## AlIn3N3As in Cm
PBE0 results
calculated Eg (direct): 1.377 eV

## MgLiP in P63mc
HLE16 results
directional harmonic mean hole mass ⟨1/mh*⟩⁻¹: 0.640 m₀

## Ga2AgAu2Y in P-3m1
PBEsol results
incompressibility: 106 GPa

## SrS2 in I4/mcm, P = 1.5 GPa
r2SCAN results
calculated Eg (direct): 2.418 eV

## Se2S in C2, +0.5% biaxial strain parallel to (010)
r2SCAN+rVV10 results
remark: doubtful: it relaxed to a cell whose proportions differ from the given one's by over 8%
elastic strain energy: 0.249 meV atom⁻¹
average of the two in-plane principal stresses (tension taken as positive): 0.304 GPa

## YLuV2O8 in I-4, on the lattice of LuInV2O8
PBEsol results
remark: without LO-TO splitting
top zone-centre optical mode: 848 cm-1

## Sn4Se5Te3 in P3m1
r2SCAN+rVV10 results
frequency of the lowest Γ-point optical mode (negative values denote imaginary frequencies): -69.48 cm-1

## PtK2S2 in Cmc21
LDA results
ΔEf: -1.06 eV atom⁻¹

## Cu2TiSi in P4/mmm
PBEsol results
incompressibility: 159 GPa

## SnIn2SrO6 in R3, same cell size and shape as CaIn2SnO6
HSE06+BSE results
refractive index at 589 nm including excitonic effects: 2.073

## Ga2AuAgBa in Imm2
PBEsol results
frequency of the lowest Γ-point optical mode (negative values denote imaginary frequencies): 39.24 cm-1
electron-phonon interaction constant lambda: 0.560
electron mean free path λ (300 K): 6.065 nm

## Zn2SeTe in R3m, +2% biaxial strain parallel to (0001)
r2SCAN results
strain perpendicular to the (0001) plane: -1.151 %

## Cr4N in Cmmm
r2SCAN results
remark: without LO-TO splitting
top zone-centre optical mode: 623 cm-1

## SrBaSi in F-43m
RPA@r2SCAN results
ΔEf: -0.38 eV atom⁻¹

## CrTiLi2S4 in P2/m
r2SCAN results
remark: without LO-TO splitting
top zone-centre optical mode: 360 cm-1

## PdFe in I41/amd, +0.5% biaxial strain parallel to (001)
PBEsol+DMFT results
maximum dynamically screened moment of a d shell in the paramagnetic state: 2.773 μB
max. d-shell μ_inst: 2.911 μB

## Ca2BaBr6 in P-31m, +2.4% [0001] uniaxial strain, lateral dimensions fixed
PET-OMat-S (machine-learned potential) results
remark: without LO-TO splitting
top zone-centre optical mode: 194 cm-1

## Al3ZnLa2 in R-3m
LDA results
incompressibility: 73 GPa

## Ga2S5 in C2/m
rVV10 results
average volume per atom: 22.0 Å³/atom

## CoAgSeS in Cm
PBEsol results
average volume per atom: 17.9 Å³/atom

## Al3In4P7 in R3m
optB86b-vdW results
remark: doubtful: it includes the strain energy of another functional's geometry
ΔEf: -0.36 eV atom⁻¹

## BiCuCa2 in Immm
r2SCAN results
cell parameter a: 5.313 angstrom
b-axis length: 5.316 angstrom
unit cell dimension c: 7.515 angstrom
mass per unit volume: 5.518 g/cm³
average nearest-neighbor distance ⟨dNN⟩: 3.253 angstrom
mean nearest-neighbour (NN) distance of copper for a coordination number of 8: 3.254 angstrom

## Ga2Cu2YMg in P-3m1
PBEsol results
density of states within about 0.2 eV of the Fermi energy: 0.497 states/eV per atom
Hill shear modulus: 50.65 GPa
aggregate Young's modulus Y (VRH): 127.8 GPa
elastic stiffness constant C11: 180.8 GPa
elastic stiffness constant C12: 69.05 GPa
elastic stiffness constant C13: 51.70 GPa

## AlInBP3 in Cm, +2.4% [010] uniaxial strain, lateral dimensions fixed
r2SCAN results
elastic strain energy: 5.132 meV atom⁻¹
tension-positive uniaxial stress: 3.674 GPa

## RbFr2H3 in I4/mmm
PBEsol results
ΔEf: -0.13 eV atom⁻¹

## NiTeSe in P3m1, same cell size and shape as PdTeSe
HSE06 results
calculated Eg: 0.00 eV

## In3GaTe2S2 in Cm
PBEsol+D3(BJ) results
remark: doubtful: it includes the strain energy of another functional's geometry
ΔEf: -0.37 eV atom⁻¹

## Zn3Hg3Cd2Se8 in P3m1
Stillinger-Weber (force field) results
remark: without LO-TO splitting
top zone-centre optical mode: 315 cm-1

## Mo2TiSi2C5 in P3m1
vdW-DF-cx results
calculated Eg: 0.00 eV

## Hf2CoN in Cmcm, -2.4% uniaxial strain along [010]
TM results
average volume per atom: 13.5 Å³/atom

## Al2GaN3 in Immm
PET-OMat-S+D3(BJ) (machine-learned potential) results
orientation-averaged phonon thermal conductivity at 300 K: 25.80 W m-1 K-1
average κL at 300 K (isotopically pure): 26.00 W m-1 K-1

## Cu2Zr3Hf in P4mm
vdW-DF3-opt1 results
calculated Eg: 0.00 eV